Computed values

GW (G0W0 from PBE) run on Li2ZrN2 (lithium zirconium nitride) (space group P-3m1), +3% uniaxial strain along [11-20] finished: computed Eg^dir = 3.349 eV